Simulation summary

## SrAu2GeS2Se2 (C2), on the lattice of SrAg2GeS2Se2
r2SCAN results
softest optical mode frequency at q = 0 (negative if unstable): 23.40 cm^-1

## rhombohedral BiO6SbSnSr (No. 146)
LDA results
V/N: 15 Å³ per atom

## cubic CMg2 (No. 225), +1.5% equibiaxial strain in (001)
vdW-DF-cx results
V/N: 14 Å³ per atom

## tetragonal Pd4Ta (No. 87)
r2SCAN results
V/N: 15 Å³ per atom

## orthorhombic N2NbZr (No. 51)
MS-B86bl results
V/N: 11 Å³ per atom

## tetragonal NbO4Rh (No. 109)
PBEsol results
calculated minimum vertical band gap: 0.939 eV

## wakefieldite (O4VY), under uniaxial strain of +1% in the [001] direction
mBJ results
calculated bandgap: 3.8 eV
expt.: unstrained O4VY (I41/amd): band gap 3.8 eV

## YBi3O4Se2 (Amm2), -0.5% biaxial strain in the (001) plane
HSE06 results
calculated bandgap: 2.2 eV